Computed values

- the reaction H2O* → OH* + H* on Rh(111) precovered with 1.9 acac per nm², 1.57 nm² cell, acac: acetylacetonate: harmonic transition-state theory on r2SCAN+rVV10//rev-vdW-DF2 (remark: the same calculation in rev-vdW-DF2 missed its lab check on clean surfaces' barriers; any barrier to entering the layer is left out; the slab's lower magnetic state isn't used) log10 of the reaction probability per collision from the gas (300 °C, if the layer doesn't block it) -3.1
- gaseous RhCp(SMe2), name: (cyclopentadienyl)(dimethyl sulfide)rhodium: G0W0@ωB97X-D3(BJ)//ωB97X-D3(BJ) (remark: not checked against measurements; a ground state's spin is unsure) binding energy of occupied level 25 (counted from the highest, with levels of like energy grouped) 21.9 eV, binding energy of occupied level 26 (counted from the highest, with levels of like energy grouped) 23.2 eV, binding energy of occupied level 27 (counted from the highest, with levels of like energy grouped) 25.5 eV, binding energy of occupied level 28 (counted from the highest, with levels of like energy grouped) 26.3 eV
- the reaction TiF4(g) + 12 SiH2I2(g) → TiSi2(s) + 6 SiI4(g) + 4 SiH3F(g) + 6 H2(g): ωB97M-V with measured sublimation enthalpies and rev-vdW-DF2's formation energy of the solid (remark: this method missed its lab check) reaction enthalpy at 298 K -1.30 eV
- alpha-Al$_{2}$O$_{3}$, C incorporated on the Al sublattice neighboring Ga incorporated on the Al sublattice, charge +3, spin 1, about C1 symmetry, nucleus: O with 4 Al at 1.87 to 2.07 Å, 2.44 Å from the atom with the most spin: r2SCAN on HSE06 geometries (remark: in a test radical the isotropic part was over 25% off the all-electron value) isotropic ¹⁷O hyperfine coupling a -15.0 MHz, axial ¹⁷O hyperfine coupling b (A∥ = a + 2b) -15.7 MHz